Computed values

At the HSE06 level, an interstitial C atom in fluorite CaF2 (remark: a lower state may be missing; the guest may have taken a host atom's site; this method missed its lab check) shows a most positive stable charge state of 4 e.

At the r²SCAN with HSE06 band edges level, Au on Si's site in zinc-blende GeSi [F-43m] (remark: a further charge may be stable) shows a most positive stable charge state of 0.00 e and a minimum stable charge q_min of -1 e.

According to DD-RSH-CAM, a substitutional As impurity at the Se site in 2H-MoSe2 [P6_3/mmc] (remark: this method missed its lab check) has a most positive stable charge state of 0.00 e and a minimum stable charge q_min of -1 e.

At the HSE06 level, interstitial Si in GeAsSe [Pnna] (remark: a further charge may be stable; a charge may not be stable; a lower state may be missing; this method missed its lab check) shows a most positive stable charge state of 4 e.

At the HSE06 level, an interstitial Ni atom in orthorhombic GeSe (remark: a lower state may be missing; a further charge may be stable; a charge may not be stable; this method missed its lab check) shows a most positive stable charge state of 2 e.

According to DD-RSH-CAM, a substitutional S impurity at the O site in Si2ON2 [Cmc2_1] (remark: the carriers may be the host's own; a charge may not be stable) has a most positive stable charge state of 2 e.

At the HSE06 level, an interstitial C atom in Al7BN8 [Cm] (ordered phase of the alloy) (remark: a lower state may be missing; a further charge may be stable; this method missed its lab check) shows a most positive stable charge state of 4 e and a minimum stable charge q_min of -2 e.

According to r²SCAN with HSE06 band edges, an interstitial C atom in rhombohedral TiBaO3 (remark: a lower state may be missing; a further charge may be stable) has a most positive stable charge state of 4 e and a minimum stable charge q_min of -2 e.